We ran r2SCAN meta-GGA on Cs2HfI6 (space group Fm-3m) (+3% biaxial strain in the (110) plane) and found that its direction-averaged optical dielectric constant is 3.591 and its n_∞ (orientational average) is 1.895.
As measured, Cu3Zn (phase not stated) has a formation enthalpy of -30.1 kJ/mol (298 K). When Cu₃Zn (space group R3̄m) is calculated with DFT-LDA, the enthalpy of formation is -0.03 eV/atom.
When ordered Sn₀.₅Ge₀.₅Si₂N₄ (space group Pm) (biaxial ε_∥ = +1%, (001) plane) is calculated with DFT (PBE), the maximum distance from Ge to its first-shell neighbors is 1.910 Å and the (001) out-of-plane strain is -0.721 %.
When ordered W₀.₅Mo₀.₅PAs (space group Cm) (ε = +2% along [001], all other strain components zero) is calculated with DFT (PBEsol), the average distance from each atom to its closest neighbor is 2.370 Å, the minimum first-shell distance around W is 2.475 Å and the maximum distance from W to its first-shell neighbors is 2.603 Å.
We ran r2SCAN meta-GGA on a nanosheet of TaWSe₄ and found that its average distance from each atom to its closest neighbor is 2.552 Å, its separation of the outermost nuclei along the surface normal is 3.365 Å, its lattice parameter a is 3.404 Å, its b lattice parameter is 5.895 Å and its average of the 6 shortest interatomic distances from the Ta site is 2.583 Å.
We ran DFT (PBEsol) on ordered SrHf₀.₅Ti₀.₅O₃ (space group Pmm2) (+3% biaxial (010) strain at constant perpendicular cell length) (remark: doubtful) and found that its reciprocal of the direction-averaged inverse hole effective mass is 1.453 m_0.
We ran PET-OMat-S (machine-learned potential) on TiNbN₂ (space group P2/m) (+1.6% biaxial (001) strain at constant perpendicular cell length) and found that its elastic strain energy is 9.768 meV per atom and its average in-plane stress (tensile positive) is 9.239 GPa.
When GeBiSbS₄ (space group I4̄m2) is calculated with PET-OMat-S (machine-learned potential), the enthalpy of formation is -0.17 eV/atom.
When CuNi₂O₃ (space group Cmmm) is calculated with MACE-MPA-0 (machine-learned potential), the compression modulus is 200 GPa.
When ordered Sc₀.₂₅Ga₀.₂₅Al₀.₅N (space group Cm) is calculated with HSE06 hybrid DFT, the calculated E_g is 4.17 eV.
We ran DFT (PBE) on a sheet of WMoTe4 and found that its calculated minimum direct band gap is 1.067 eV.
When ZrTaSi2 (space group Pmm2) is calculated with revPBE, the calculated E_g is 0.00 eV.
We ran r2SCAN meta-GGA on Pt₆GeSi₂ (space group P6̄) and found that its average volume per atom is 14.9 Å^3/atom.
When V₂InC (space group P6₃/mmc) is calculated with DFT (PBEsol), the lattice parameter a is 2.986 Å, the cell length c is 13.44 Å, the theoretical density is 7.316 g/cm^3, the average distance from each atom to its closest neighbor is 2.235 Å, the minimum first-shell distance around V is 2.018 Å and the maximum distance from V to its first-shell neighbors is 2.018 Å.
We ran PBE+D4 on a nanosheet of indium monoselenide and found that its ionization energy is 5.95 eV.
When cubic perovskite lithium barium hydride is calculated with PBE0@PBE, the calculated minimum direct band gap is 4.189 eV.